GGA-PBEsol predicts that trigonal ordered Ga0.5Al0.5N in P3m1 (under biaxial strain of -1% in the (11-20) plane) has an out-of-plane strain normal to (11-20) of 0.678 %.
GGA-PBEsol gives 2H-SiC in P63mc (+1.6% biaxial strain in the (11-20) plane) an out-of-plane strain normal to (11-20) of -0.476 %.
GGA-PBEsol gives wurtzite BN (under biaxial strain of +0.8% in the (11-20) plane) an out-of-plane strain normal to (11-20) of -0.162 %.
r²SCAN gives Al3NP2 in P3m1 (+1.6% biaxial strain in the (11-20) plane) an out-of-plane strain normal to (11-20) of -1.121 %.
GGA-PBEsol gives hexagonal Li3P in P63/mmc (under biaxial strain of +1% in the (11-20) plane) an out-of-plane strain normal to (11-20) of -0.261 %.
GGA-PBEsol gives rhombohedral AlBN2 in R3m (under biaxial strain of -1% in the (11-20) plane) an out-of-plane strain normal to (11-20) of 0.652 %.
GGA-PBEsol predicts that trigonal AlGaBAs3 in P3m1 (under biaxial strain of +2% in the (11-20) plane) has an out-of-plane strain normal to (11-20) of -1.054 %.
GGA-PBEsol gives trigonal AlBP2 in P3m1 (under biaxial strain of +0.5% in the (11-20) plane) an out-of-plane strain normal to (11-20) of -0.226 %.